First-principles data

compound  space group  method  remark  enthalpy of mixing ΔH_mix from the Cmcm end members PbCaZnS3 and SrCaZnS3 [meV per atom]
Ca2 Pb1 S6 Sr1 Zn2  Amm2  DFT-HSE06  doubtful: it includes the strain energy of another functional's geometry  -0.571